With DFT (PBEsol), we obtain for ZrAlZn (space group I4mm) an elastic Debye temperature of 327.7 K.

With DFT (PBEsol), we obtain for CrRh2 (space group No. 63) an elastic Debye temperature of 530.0 K.

Calculations on Sr2In2O5 (space group I-42m) with DFT (PBEsol) yield an elastic Debye temperature of 324.9 K.

Calculations on ZnTiO3 (zinc metatitanate) (space group No. 36) with PET-MAD-S 1.6 (machine-learned potential) yield an elastic Debye temperature of 578.5 K.

With DFT (PBEsol), we obtain for ordered LiAl0.5In0.5Se2 (space group No. 82) an elastic Debye temperature of 222.4 K.

With DFT (PBEsol), we obtain for ordered In0.8Ga0.2P0.2As0.8 (space group No. 44) an elastic Debye temperature of 260.1 K.

Calculations on LiCdAlTe3 (space group No. 8) with DFT (PBEsol) yield an elastic Debye temperature of 173.5 K.

Calculations on PbSi3CGe3 (space group No. 25) with DFT (PBEsol) yield an elastic Debye temperature of 376.1 K.